Relaxed structures from a DFT study of the Cd vacancy at the Te core of the 30° Shockley partial in CdTe (F-43m)

They can include metastable forms and reference structures, such as a clean host or a free molecule. Learned potentials proposed many of the starting structures, and made any amorphous part.

The defect in the dipole's cell (Cd287Te288, charge +2), relaxed in r2SCAN:
575
Lattice="24.8616 -22.7179 1.0841 23.4425 22.7179 -1.3517 0 0 18.5481" pbc="T T T"
Cd 33.186 11.854 -0.662
Te 14.41 10.867 -0.648
Te 19.825 7.058 -0.472
Cd 30.544 8.048 -0.524
Te 22.484 10.843 -0.478
Te 30.526 10.88 -0.546
Cd 17.101 11.784 -0.539
Cd 25.158 11.789 -0.48
Te 17.128 14.642 -0.541
Te 25.17 14.632 -0.455
Cd 19.82 15.564 -0.463
Cd 27.841 15.585 -0.492
Cd 27.952 4.247 -0.353
Te 27.888 7.08 -0.449
Cd 22.5 7.997 -0.435
Te 19.886 18.415 -0.382
Te 27.881 18.429 -0.412
Cd 22.576 19.376 -0.362
Te 30.866 -0.508 -0.131
Cd 25.485 0.462 -0.148
Cd 33.478 0.514 -0.131
Cd 23.024 -3.312 0.051
Cd 31.101 -3.345 0.109
Te 36.622 -4.201 0.208
Te 17.785 -8.058 0.339
Cd 36.601 -7.084 0.328
Cd 15.086 -3.167 0.321
Cd 12.431 -7.087 0.627
Cd 39.332 -3.38 0.614
Te 9.749 -8.034 0.735
Te 12.429 -4.245 0.755
Cd 7.103 -3.341 0.912
Te 39.599 -0.503 0.919
Te 47.614 -0.498 0.854
Cd 44.959 0.465 0.918
Te 7.267 -0.492 1.088
Cd 4.599 0.497 1.118
Te 4.912 3.323 1.334
Cd 39.963 4.365 1.326
Cd 7.619 4.278 1.35
Te 39.942 7.167 1.401
Te 7.664 7.119 1.455
Cd 37.233 0.753 1.572
Te 37.26 3.509 1.643
Cd 10.362 8.041 1.606
Cd 34.541 8.118 1.631
Te 34.539 10.935 1.646
Te 13.175 3.213 1.734
Cd 13.074 11.821 1.661
Cd 15.836 4.215 1.844
Te 15.777 7.069 1.758
Te 31.903 7.111 1.791
Cd 18.463 7.997 1.834
Te 18.452 10.849 1.784
Te 26.508 10.857 1.837
Cd 21.135 11.78 1.836
Cd 29.174 11.812 1.778
Te 29.181 14.648 1.814
Cd 13.648 0.343 1.946
Cd 31.934 4.287 1.874
Te 23.865 7.072 1.888
Cd 26.533 8.019 1.87
Te 21.157 14.628 1.855
Cd 23.836 15.577 1.868
Cd 26.57 19.393 1.926
Te 21.277 3.296 1.964
Te 29.307 3.29 1.972
Cd 23.944 4.233 1.985
Te 23.895 18.421 1.95
Cd 21.448 0.461 2.132
Te 18.784 -0.474 2.15
Te 26.855 -0.493 2.177
Te 34.864 -0.5 2.199
Cd 29.506 0.463 2.171
Cd 24.417 -18.446 2.444
Te 24.384 -4.259 2.372
Te 32.495 -4.259 2.443
Cd 19.008 -3.289 2.423
Cd 27.053 -3.325 2.37
Te 21.736 -19.426 2.517
Te 24.486 -15.613 2.529
Cd 27.169 -14.659 2.501
Te 27.188 -11.82 2.524
Cd 29.871 -10.881 2.544
Te 21.796 -8.034 2.527
Te 29.856 -8.034 2.496
Cd 24.468 -7.093 2.479
Cd 35.186 -3.367 2.49
Cd 19.19 -14.637 2.622
Te 35.246 -11.825 2.643
Cd 21.84 -10.862 2.563
Cd 16.437 -7.093 2.645
Cd 32.541 -7.118 2.551
Te 16.362 -4.274 2.593
Te 19.167 -11.819 2.659
Te 37.948 -8.029 2.666
Cd 13.781 -10.871 2.838
Te 13.771 -8.049 2.903
Cd 40.648 -7.142 2.861
Te 40.703 -4.277 2.933
Cd 43.416 -3.362 3.022
Cd 8.408 -7.12 3.071
Cd 11.051 -3.229 3.095
Te 8.424 -4.285 3.191
Te 43.61 -0.514 3.229
Te 11.191 -0.433 3.248
Cd 40.993 0.51 3.242
Te 3.272 -0.483 3.413
Cd 8.605 0.61 3.393
Cd 0.617 0.485 3.458
Te 41.2 3.313 3.629
Te 8.962 3.399 3.7
Cd 38.601 8.091 3.733
Cd 11.731 4.234 3.941
Te 11.711 7.084 3.924
Te 35.91 7.203 3.937
Cd 35.86 4.406 3.974
Te 14.413 10.853 3.989
Cd 33.185 11.849 3.976
Cd 14.414 7.988 4.07
Cd 30.545 8.047 4.113
Te 30.525 10.877 4.09
Cd 17.101 11.778 4.1
Te 17.127 14.636 4.097
Cd 27.845 15.598 4.139
Te 17.243 3.291 4.187
Te 33.287 3.317 4.199
Te 19.827 7.08 4.166
Te 27.889 7.08 4.19
Cd 22.506 8.009 4.201
Te 22.484 10.852 4.158
Cd 25.159 11.796 4.156
Te 25.174 14.638 4.181
Cd 19.818 15.561 4.174
Te 27.891 18.437 4.23
Te 25.306 3.292 4.314
Cd 19.912 4.239 4.272
Cd 27.959 4.248 4.287
Te 19.881 18.412 4.256
Cd 22.57 19.374 4.275
Te 14.943 -0.511 4.394
Te 22.839 -0.483 4.459
Te 30.861 -0.508 4.506
Cd 17.572 0.479 4.543
Cd 25.497 0.461 4.482
Cd 33.475 0.511 4.506
Cd 28.42 -18.438 4.737
Te 20.366 -4.26 4.73
Te 28.42 -4.264 4.701
Cd 23.026 -3.309 4.681
Cd 31.098 -3.346 4.746
Te 25.731 -19.405 4.759
Cd 20.445 -18.445 4.845
Te 28.497 -15.601 4.821
Cd 25.847 -10.877 4.843
Te 25.815 -8.038 4.801
Cd 20.449 -7.087 4.844
Cd 28.493 -7.107 4.809
Te 36.623 -4.196 4.847
Te 20.488 -15.618 4.932
Cd 23.166 -14.653 4.854
Cd 31.186 -14.658 4.86
Te 23.167 -11.82 4.88
Te 31.218 -11.811 4.869
Te 17.788 -8.06 4.945
Te 33.915 -8.019 4.885
Cd 15.061 -3.286 4.939
Cd 17.82 -10.879 4.978
Cd 33.907 -10.878 4.956
Cd 36.601 -7.078 4.97
Te 15.14 -11.812 5.132
Cd 12.422 -7.104 5.23
Te 12.419 -4.285 5.316
Cd 39.334 -3.377 5.253
Te 9.747 -8.045 5.377
Cd 7.113 -3.293 5.515
Te 47.6 -0.5 5.506
Te 7.236 -0.454 5.638
Te 39.604 -0.501 5.558
Cd 44.949 0.467 5.563
Cd 12.592 0.381 5.705
Cd 4.593 0.516 5.736
Te 4.881 3.338 5.976
Cd 7.582 4.293 6.018
Cd 39.964 4.363 5.965
Te 39.942 7.166 6.041
Te 7.659 7.131 6.105
Cd 37.235 0.752 6.21
Te 13.045 3.198 6.242
Cd 10.368 8.023 6.238
Te 37.26 3.508 6.28
Cd 34.54 8.102 6.266
Te 34.54 10.916 6.278
Cd 13.073 11.813 6.296
Te 15.746 6.988 6.392
Te 31.901 7.101 6.427
Te 18.437 10.819 6.422
Cd 29.172 11.809 6.413
Te 29.178 14.645 6.446
Cd 15.766 4.104 6.46
Cd 31.933 4.279 6.513
Te 23.863 7.076 6.525
Cd 18.422 7.96 6.473
Cd 26.532 8.019 6.506
Te 26.504 10.856 6.472
Cd 21.118 11.764 6.474
Te 21.15 14.615 6.491
Cd 23.828 15.57 6.501
Te 21.281 3.295 6.602
Te 29.306 3.284 6.613
Cd 23.945 4.239 6.623
Te 23.888 18.416 6.587
Cd 26.56 19.394 6.551
Te 26.844 -0.493 6.822
Te 34.864 -0.5 6.836
Cd 21.536 0.464 6.789
Cd 29.498 0.457 6.811
Te 18.895 -0.486 6.858
Te 24.377 -4.258 7.008
Cd 19.012 -3.314 7.04
Cd 27.048 -3.326 7.008
Cd 24.416 -18.445 7.087
Cd 27.168 -14.658 7.147
Te 29.854 -8.036 7.135
Cd 24.462 -7.093 7.115
Te 32.492 -4.258 7.082
Cd 35.183 -3.366 7.128
Te 21.733 -19.424 7.157
Te 24.484 -15.611 7.169
Te 27.186 -11.819 7.165
Cd 21.836 -10.86 7.201
Cd 29.87 -10.884 7.188
Te 21.788 -8.03 7.167
Cd 32.537 -7.117 7.197
Te 16.385 -4.319 7.227
Cd 19.189 -14.633 7.258
Te 19.161 -11.814 7.291
Te 35.247 -11.837 7.281
Te 37.948 -8.036 7.303
Cd 16.455 -7.124 7.267
Cd 13.786 -10.906 7.461
Te 13.788 -8.092 7.495
Cd 40.647 -7.147 7.498
Te 40.702 -4.282 7.571
Cd 8.4 -7.105 7.7
Cd 43.415 -3.364 7.662
Cd 11.12 -3.307 7.657
Te 8.443 -4.276 7.798
Te 11.146 -0.5 7.931
Te 43.609 -0.516 7.876
Cd 40.994 0.512 7.885
Te 3.281 -0.481 8.047
Cd 8.544 0.518 7.965
Cd 0.626 0.483 8.101
Te 8.929 3.324 8.33
Te 41.199 3.315 8.27
Cd 38.599 8.089 8.373
Cd 11.68 4.175 8.531
Cd 35.861 4.403 8.613
Te 11.706 7.036 8.552
Te 35.908 7.2 8.577
Te 14.408 10.832 8.62
Cd 33.177 11.824 8.603
Te 14.96 -0.677 8.689
Cd 14.403 7.965 8.693
Cd 30.54 8.033 8.748
Te 30.516 10.862 8.724
Cd 17.094 11.766 8.734
Te 17.125 14.626 8.733
Te 17.2 3.23 8.806
Te 33.287 3.314 8.838
Te 19.806 7.053 8.799
Te 27.883 7.072 8.826
Cd 22.485 7.993 8.835
Te 22.472 10.837 8.794
Cd 25.147 11.785 8.79
Te 25.164 14.628 8.815
Cd 19.816 15.555 8.81
Cd 27.835 15.587 8.764
Cd 19.864 4.208 8.891
Cd 27.953 4.241 8.925
Te 19.883 18.407 8.894
Te 27.883 18.427 8.854
Cd 22.573 19.372 8.914
Te 25.298 3.287 8.953
Te 22.841 -0.485 9.148
Te 30.86 -0.51 9.145
Cd 25.501 0.457 9.141
Cd 33.474 0.509 9.143
Cd 17.463 0.397 9.184
Te 28.418 -4.266 9.337
Cd 23.027 -3.314 9.324
Te 25.73 -19.405 9.403
Cd 28.419 -18.436 9.391
Te 25.81 -8.039 9.439
Cd 28.488 -7.109 9.447
Te 20.363 -4.256 9.375
Cd 31.096 -3.347 9.386
Cd 20.444 -18.442 9.485
Te 28.5 -15.6 9.468
Cd 23.164 -14.654 9.494
Cd 31.191 -14.66 9.515
Te 23.163 -11.82 9.518
Te 31.219 -11.814 9.514
Cd 25.843 -10.877 9.483
Te 33.916 -8.031 9.524
Cd 20.446 -7.084 9.49
Te 36.621 -4.201 9.483
Te 20.484 -15.614 9.572
Cd 17.819 -10.889 9.618
Cd 33.913 -10.894 9.599
Te 17.787 -8.069 9.589
Cd 36.599 -7.083 9.605
Cd 15.105 -3.289 9.608
Te 15.136 -11.814 9.776
Cd 12.436 -7.204 9.82
Te 12.47 -4.395 9.885
Cd 39.331 -3.38 9.889
Te 9.738 -8.071 9.998
Cd 7.106 -3.311 10.103
Cd 12.908 0.452 10.138
Te 39.6 -0.504 10.196
Te 47.614 -0.502 10.154
Cd 44.961 0.465 10.204
Te 7.238 -0.473 10.296
Cd 4.593 0.511 10.37
Te 4.906 3.329 10.621
Cd 39.962 4.368 10.605
Cd 7.624 4.259 10.666
Te 7.673 7.1 10.748
Te 39.937 7.171 10.686
Cd 37.233 0.752 10.849
Te 13.04 3.203 10.866
Te 37.26 3.507 10.919
Cd 10.388 7.981 10.882
Cd 34.537 8.103 10.905
Te 34.534 10.918 10.917
Cd 13.071 11.804 10.925
Te 15.745 6.995 11.025
Cd 29.156 11.778 11.047
Cd 15.758 4.118 11.066
Te 31.899 7.101 11.065
Cd 18.424 7.958 11.109
Cd 26.517 8 11.142
Te 18.437 10.817 11.058
Te 26.487 10.838 11.107
Cd 21.118 11.762 11.112
Te 21.151 14.613 11.128
Te 29.146 14.613 11.079
Cd 23.829 15.568 11.137
Te 21.245 3.284 11.23
Cd 31.933 4.278 11.151
Te 23.848 7.059 11.158
Te 23.897 18.413 11.224
Cd 26.572 19.386 11.181
Te 29.305 3.284 11.25
Cd 23.917 4.221 11.256
Cd 21.462 0.455 11.448
Te 18.797 -0.492 11.536
Te 26.853 -0.497 11.471
Te 34.863 -0.501 11.473
Cd 29.505 0.458 11.452
Cd 27.05 -3.329 11.647
Cd 24.416 -18.447 11.729
Te 24.379 -4.261 11.65
Te 32.492 -4.263 11.718
Cd 19.033 -3.32 11.697
Te 21.735 -19.425 11.796
Te 24.484 -15.613 11.809
Cd 27.168 -14.661 11.791
Te 27.185 -11.821 11.804
Cd 21.832 -10.863 11.839
Cd 29.868 -10.883 11.827
Te 21.786 -8.034 11.808
Te 29.853 -8.036 11.772
Cd 24.461 -7.096 11.755
Cd 32.538 -7.122 11.832
Cd 35.182 -3.368 11.764
Cd 19.185 -14.632 11.898
Te 35.253 -11.871 11.919
Te 19.156 -11.813 11.937
Te 37.946 -8.045 11.936
Cd 16.453 -7.163 11.916
Te 16.405 -4.344 11.887
Cd 13.783 -10.915 12.111
Te 13.777 -8.096 12.143
Cd 40.644 -7.151 12.132
Te 11.108 -0.75 12.069
Te 40.701 -4.285 12.206
Cd 11.055 -3.603 12.176
Cd 8.376 -7.194 12.327
Cd 43.414 -3.367 12.297
Te 8.363 -4.357 12.413
Te 43.607 -0.519 12.51
Cd 40.993 0.511 12.519
Cd 8.6 0.572 12.565
Te 3.309 -0.49 12.696
Cd 0.647 0.479 12.748
Te 41.198 3.314 12.907
Te 9.047 3.321 12.976
Cd 38.595 8.102 13.018
Te 14.918 -0.764 13.217
Te 11.732 6.987 13.195
Te 35.907 7.205 13.215
Cd 33.182 11.833 13.247
Cd 11.859 4.1 13.332
Cd 35.861 4.407 13.25
Cd 14.402 7.977 13.328
Te 14.41 10.842 13.254
Te 19.81 7.057 13.436
Cd 30.54 8.036 13.386
Te 22.476 10.838 13.432
Te 30.52 10.867 13.361
Cd 17.098 11.771 13.369
Cd 25.151 11.786 13.428
Te 17.126 14.631 13.369
Cd 19.818 15.557 13.446
Cd 27.837 15.585 13.403
Te 17.158 3.313 13.471
Te 33.288 3.316 13.476
Cd 19.858 4.21 13.53
Te 27.882 7.073 13.462
Cd 22.489 7.993 13.472
Te 25.166 14.63 13.453
Te 19.885 18.409 13.529
Te 27.886 18.43 13.499
Cd 22.575 19.369 13.548
Te 25.291 3.286 13.583
Cd 27.947 4.241 13.559
Te 22.824 -0.488 13.778
Te 30.866 -0.509 13.784
Cd 17.42 0.527 13.847
Cd 25.485 0.457 13.773
Cd 33.479 0.511 13.782
Te 25.742 -19.409 14.041
Cd 28.434 -18.45 14.027
Te 20.371 -4.266 14.025
Te 28.42 -4.265 13.976
Cd 23.032 -3.315 13.966
Cd 31.098 -3.347 14.021
Cd 20.442 -18.443 14.121
Te 28.506 -15.611 14.107
Cd 23.161 -14.653 14.13
Cd 31.196 -14.669 14.145
Te 31.223 -11.822 14.147
Cd 25.841 -10.877 14.119
Te 25.812 -8.039 14.076
Cd 20.445 -7.095 14.132
Cd 28.489 -7.107 14.083
Te 36.621 -4.204 14.118
Te 20.483 -15.616 14.209
Te 23.161 -11.82 14.155
Cd 33.919 -10.905 14.227
Te 33.918 -8.041 14.157
Cd 36.599 -7.087 14.238
Te 12.567 0.244 14.245
Cd 17.815 -10.884 14.265
Te 17.78 -8.063 14.251
Cd 15.15 -3.368 14.278
Te 15.129 -11.8 14.432
Cd 12.446 -7.182 14.468
Te 12.452 -4.336 14.508
Cd 39.331 -3.382 14.524
Te 9.743 -8.055 14.646
Cd 7.113 -3.353 14.744
Te 39.598 -0.505 14.829
Te 47.611 -0.505 14.784
Cd 44.958 0.465 14.837
Te 7.38 -0.496 14.92
Cd 4.68 0.481 14.99
Cd 39.962 4.368 15.241
Te 4.941 3.309 15.251
Cd 7.652 4.258 15.273
Te 39.939 7.171 15.321
Te 7.686 7.097 15.376
Cd 37.235 0.755 15.485
Cd 10.407 7.974 15.498
Cd 34.54 8.112 15.543
Te 37.26 3.51 15.556
Te 34.537 10.929 15.559
Cd 13.072 11.808 15.561
Te 13.196 3.221 15.664
Te 15.782 7.097 15.672
Te 31.901 7.108 15.703
Te 26.497 10.847 15.745
Te 18.455 10.856 15.697
Cd 29.166 11.789 15.686
Te 29.153 14.628 15.72
Cd 15.811 4.25 15.813
Cd 31.932 4.284 15.787
Te 23.854 7.064 15.795
Cd 18.47 8.007 15.753
Cd 26.523 8.008 15.779
Cd 21.139 11.783 15.75
Te 21.16 14.631 15.766
Cd 23.841 15.577 15.778
Cd 26.571 19.403 15.828
Te 21.25 3.292 15.863
Te 29.305 3.288 15.884
Cd 23.922 4.225 15.89
Te 23.902 18.422 15.861
Te 18.767 -0.482 16.131
Te 26.851 -0.495 16.098
Te 34.867 -0.501 16.111
Cd 21.435 0.461 16.069
Cd 29.503 0.461 16.086
Te 24.383 -4.261 16.29
Cd 19.022 -3.306 16.324
Cd 27.053 -3.326 16.285
Te 21.736 -19.427 16.43
Cd 24.417 -18.448 16.361
Te 24.483 -15.614 16.442
Cd 27.165 -14.659 16.42
Te 27.185 -11.821 16.436
Te 21.791 -8.034 16.448
Te 29.856 -8.035 16.406
Cd 24.465 -7.095 16.392
Te 32.495 -4.261 16.353
Cd 35.185 -3.368 16.4
Cd 19.186 -14.631 16.536
Cd 21.835 -10.863 16.479
Cd 29.868 -10.881 16.455
Cd 32.541 -7.12 16.461
Te 35.257 -11.876 16.552
Te 19.159 -11.813 16.576
Te 37.947 -8.04 16.573
Cd 16.436 -7.144 16.574
Te 16.394 -4.323 16.582
Cd 13.774 -10.865 16.758
Te 13.749 -8.04 16.821
Cd 40.645 -7.148 16.768
Te 40.701 -4.282 16.842
Cd 11.122 -4.002 16.905
Cd 43.415 -3.366 16.932
Cd 8.373 -7.166 16.976
Te 8.371 -4.306 17.082
Te 43.605 -0.518 17.142
Cd 40.99 0.509 17.153
Te 3.329 -0.476 17.305
Cd 8.112 0.755 17.312
Cd 0.659 0.48 17.363
Te 41.199 3.312 17.54
Te 9.06 3.342 17.607
Cd 38.596 8.107 17.649
Cd 11.922 4.204 17.921
Cd 35.861 4.411 17.887
Te 11.715 7.052 17.868
Te 35.909 7.209 17.852
Cd 14.406 8.005 17.978
Te 14.64 -0.544 18.076
Te 17.218 3.257 18.114
Te 33.288 3.32 18.111
Te 25.297 3.292 18.218
Cd 19.883 4.207 18.185
Te 22.824 -0.484 18.386
Cd 17.256 0.393 18.412
Cd 28.436 -18.451 18.647
Te 28.424 -4.265 18.612
Te 25.745 -19.408 18.669
Te 28.506 -15.612 18.73
Te 25.817 -8.039 18.712
Cd 28.494 -7.107 18.718
Te 20.359 -4.251 18.658
Cd 20.443 -18.446 18.755
Te 20.486 -15.619 18.843
Cd 23.163 -14.655 18.765
Cd 31.192 -14.659 18.764
Te 23.167 -11.823 18.791
Te 31.221 -11.814 18.776
Cd 25.845 -10.876 18.754
Cd 33.915 -10.893 18.85
Te 33.917 -8.031 18.79
Cd 20.446 -7.078 18.763
Cd 17.819 -10.879 18.903
Te 15.133 -11.794 19.057
